{"compound": "α-cristobalite SiO2(101) slab bearing 4.9 single silanols (≡Si-OH) per square nanometer of surface", "system": "band of the Zn-O stretch of O bonded to Hf and Zn (one mode per cell) at the reacting site after the step Zn-O-H* + Hf(NMe2)4 → Zn-O-Hf(NMe2)3* + HNMe2 (earlier: ZnMe2 binds at O-H and loses Me as CH4, then H2O replaces the grafted group's Me with OH, releasing CH4), 1.6 nm² cell", "method": "rev-vdW-DF2", "remark": "the product may have lower forms", "average length of the stretching bonds [Å]": 1.985}
{"compound": "pristine Ni(111)", "system": "ordered monolayer of the amine C18H39N (R-NH2 → RNH2*, R = octadecyl)", "method": "r2SCAN+rVV10 on rev-vdW-DF2 geometries", "remark": "this kind of calculation missed its lab check", "most stable coverage by energy per molecule (among 3.85, 4.81 and 5.5) [molecules/nm²]": 4.81}